Computed values

a fit to the RPA's screening (on r2SCAN's bands) gives rhombohedral ScKSe2 (#166) a screening wavenumber of 1.21 Å⁻¹. r2SCAN meta-GGA predicts that a dilute Cu solute in MgScZr3CN4 (Imm2) has a ΔV_rel(Cu) of 2.0 Å^3. HSE06 hybrid DFT predicts that monoclinic W3Mg4TeO16 (#3) has a net magnetization of 0.00 μ_B/atom. HSE06 hybrid DFT gives hexagonal BN (#186) a calculated bandgap of 6.91 eV. As measured, BN (phase not stated) has a band gap of 6.0 eV.